Crystal & Space group & Functional & Spectral position of the reflectivity minimum [nm] & dip reflectance [%] \\
\hline
BaCa5Mg4 & P4/mmm & r2SCAN meta-GGA & 500 & 55 \\
orthorhombic WAlB (tungsten aluminium boride) & No. 63 & r2SCAN meta-GGA & 640 & 38 \\
tetragonal Au$_{4}$BaSr$_{2}$ & No. 122 & r2SCAN meta-GGA & 600 & 24 \\
tetragonal Mn$_{2}$MoNPt & No. 123 & r2SCAN meta-GGA & 400 & 41 \\
orthorhombic AgCa$_{2}$Zn$_{3}$ & No. 69 & r2SCAN meta-GGA & 640 & 66 \\
cubic Nb$_{6}$PdRh & No. 200 & r2SCAN meta-GGA & 600 & 65 \\
Ti2AgAu & Pmma & r2SCAN meta-GGA & 460 & 45 \\
orthorhombic BaInSr & No. 62 & r2SCAN meta-GGA & 460 & 39 \\
monoclinic GeMg$_{2}$Pt & No. 11 & r2SCAN meta-GGA & 520 & 41 \\
rhombohedral In$_{2}$YZn$_{9}$ & No. 166 & r2SCAN meta-GGA & 580 & 73 \\
KLi2Cu2As2 & R-3m & r2SCAN meta-GGA & 700 & 9 \\
Zr3NiRu2Ga3 & P-62m & r2SCAN meta-GGA & 560 & 50 \\
rhombohedral IrNiSrZn & No. 160 & r2SCAN meta-GGA & 450 & 42 \\
orthorhombic Mo$_{8}$Nb$_{3}$W & No. 71 & r2SCAN meta-GGA & 560 & 56 \\
orthorhombic Al$_{2}$Hf$_{3}$Ir$_{2}$NiZn & No. 38 & r2SCAN meta-GGA & 560 & 49 \\
Co3RhSe8 & C2/m & r²SCAN+rVV10 & 690 & 46 \\
tetragonal CCoHfRu$_{2}$ & No. 123 & r2SCAN meta-GGA & 610 & 48 \\
tetragonal Ag$_{3}$Ba$_{2}$O$_{6}$Sr & No. 123 & r2SCAN meta-GGA & 560 & 11 \\
cubic ReTi & No. 221 & r2SCAN meta-GGA & 650 & 42 \\
hexagonal AuBaZn & No. 187 & r2SCAN meta-GGA & 660 & 55 \\
cubic IrRuSnZn & No. 216 & r2SCAN meta-GGA & 420 & 34 \\
hexagonal BaTl$_{2}$ & No. 194 & r2SCAN meta-GGA & 430 & 52 \\
tetragonal Si$_{3}$Y & No. 139 & r2SCAN meta-GGA & 490 & 60 \\
Sc3Pd2Ga & P4/mmm & r2SCAN meta-GGA & 420 & 31 \\